Computed values

Crystal  Space group  Case  Functional  Remark  Result
cubic Yb4As3  -  -  r2SCAN meta-GGA  -  density of electronic states g(E) within roughly 0.4 eV on either side of the Fermi level 0.608 states/eV per atom
CdZnO2  Cmmm  neutral O vacancy (next to 2 Zn), 32-atom cell  GAM  -  computed max. energy gap near EF 1.375 eV; computed energy gap between occupied and unoccupied states 1.375 eV
NbMo4  I4/m  (100)-oriented surface, 7.1 Å film  PET-OMat-S (machine-learned potential)  -  surface energy γ 2.95 J m-2
YZr3C2S2  P3m1  substitutional Si on the C site (next to 6 Zr), 1 in 8  HSE06 hybrid DFT  -  density of electronic states g(E) within roughly 0.4 eV on either side of the Fermi level 0.266 states/eV per atom
Ag5Te2Se  C2/c  (110)-oriented surface, 8.7 Å film  r²SCAN+D3(BJ)-ATM  -  surface energy γ 0.25 J m-2
Pt2Cu  P63/mmc  (0001)-oriented surface, 19.7 Å film  r²SCAN+D3(BJ)-ATM  -  WF 5.73 eV
InGaBAs3  Imm2  P substituting for As (next to 2 B), 1 in 15  DFT (PBEsol)  -  substitution energy -0.20 eV
RaCd2As2  P-3m1  (11-20)-oriented surface, 9.1 Å film  r²SCAN+rVV10  doubtful: it includes the strain energy of another functional's geometry  surface energy γ 0.67 J m-2